Computed values

According to HISS+SOC, the (110) face of GaInNAs (No. 26) (13.2 Å film) has a calculated lowest direct band-gap energy E_dir of 1.517 eV.

According to r2SCAN+SOC, AuNb2 (No. 129) has a N(E) within ~0.4 eV of EF of 0.777 states/eV per atom.

According to PBEsol, a Co-on-Rh substitution (Co_Rh) in RhNaSe2 (No. 166) (1 in 7) has an energy of substitution of 0.4 eV.

According to r2SCAN+rVV10, I substituting for Se (site 4 of 6) in Sn2Ge2Se3Te (Pm) (1 in 12) has an energy of substitution of 0.7 eV.